Computed values

Task: estimate the optB88-vdW result for BiLiO3 [R-3, no. 148].
Answer: effective mass of electrons 0.30 m_e

Task: estimate the PBEsol result for TiAg2Cs2S4 [P42/mcm, no. 132].
Answer: effective mass of electrons 0.80 m_e

Q: What does AM05 give for ZrGeSi2O8 [C2/m, no. 12]?
A: The effective mass of electrons is 0.94 m_e.

Q: What does GFN1-xTB (tight binding) give for a sheet of W2SSe3 (+1.6% uniaxial strain in its plane, at right angles to a shortest lattice vector, other dimensions held)?
A: The effective mass of electrons is 0.44 m_e.

Task: estimate the r2SCAN result for YLaCdO4 [I4mm, no. 107].
Answer: effective mass of electrons 0.67 m_e

Task: estimate the LDA result for SnC [P63mc, no. 186] ((0001)-plane biaxial strain: +2%).
Answer: effective mass of electrons 0.08 m_e

Q: What does LDA (VWN) give for In2SeS [P-3m1]?
A: The effective mass of electrons is 0.07 m_e.

Task: estimate the LDA result for ordered Mg0.2Zn0.8S [R3m, no. 160].
Answer: effective mass of electrons 0.18 m_e

Q: What does r2SCAN give for NaK5S3 [P-62m, no. 189]?
A: The effective mass of electrons is 0.35 m_e.

Task: estimate the PBEsol result for ordered Sc0.5In0.5N [P4/mmm, no. 123] (+1.5% [001] uniaxial strain).
Answer: effective mass of electrons 0.12 m_e

Q: What does PBEsol give for ordered Hf0.5Zr0.5O2 [Pmmn, no. 59] ((001)-plane biaxial strain: -1%)?
A: The effective mass of electrons is 0.92 m_e.

Q: What does PBEsol give for In5P4As [R3m] (+2.25% shear strain between [0001] and [1-100]) (remark: doubtful: the gap is so narrow that the bands may be inverted)?
A: The effective mass of electrons is 0.03 m_e.